DFT results

| crystal | symmetry | lab value | theory | result |
|---|---|---|---|---|
| magnesium pyroarsenate | #15 | Mg2As2O7 (thortveitite type, C2/m): density = 4.004 g/cm³ (X-ray density) | DFT-r2SCAN | volumetric mass density 3.96 g/cm3; E_coh 4.69 eV/atom |
| Cu3In | #221 | - | DFT-r2SCAN | volumetric mass density 9.17 g/cm3; energy above the convex hull of competing phases 51 meV atom⁻¹; E_coh 3.50 eV/atom; total DOS at the Fermi energy 0.28 per eV per atom |
| Ba24YTh6PaS56 | #38 | - | r2SCAN+rVV10 | volumetric mass density 4.59 g/cm3; energy above the convex hull of competing phases 4 meV atom⁻¹; E_coh 5.13 eV/atom |
| Hf3W2(PO4)6 | R3 | - | r2SCAN+U | volumetric mass density 5.03 g/cm3; energy above the convex hull of competing phases 44 meV atom⁻¹ |
| Pd4PtIn2Al | Pbam | - | r2SCAN+rVV10 | volumetric mass density 11.57 g/cm3; energy above the convex hull of competing phases 31 meV atom⁻¹; E_coh 4.80 eV/atom; total DOS at the Fermi energy 0.39 per eV per atom |
| CaLa4Te4 | #87 | - | DFT-r2SCAN | volumetric mass density 5.63 g/cm3; energy above the convex hull of competing phases 111 meV atom⁻¹; E_coh 4.53 eV/atom; total DOS at the Fermi energy 0.71 per eV per atom |
| Ag4Ru4O13 | #216 | - | DFT-r2SCAN | volumetric mass density 6.71 g/cm3; E_coh 4.21 eV/atom; total DOS at the Fermi energy 0.206 per eV per atom |
| IrIn2 | #70 | - | DFT-r2SCAN | volumetric mass density 11.69 g/cm3; energy above the convex hull of competing phases 29 meV atom⁻¹; E_coh 4.23 eV/atom; total DOS at the Fermi energy 0.49 per eV per atom |